Computed values

Formula & Symmetry & Functional & Result \\
\hline
In$_{7}$TiAs$_{8}$S$_{32}$ & I-4 & r2SCAN+rVV10 & density 3.39 g/cm3; energy above the lowest-energy combination of other phases 113 meV/atom; cohesive energy per atom 3.39 eV per atom \\
Ta$_{5}$Sb$_{4}$ (tantalum antimonide) & I4/m & DFT (r2SCAN) & density 12.18 g/cm3; energy above the lowest-energy combination of other phases -36 meV/atom; cohesive energy per atom 5.76 eV per atom; total density of states (TDOS) at E$_{F}$ 0.40 per eV per atom \\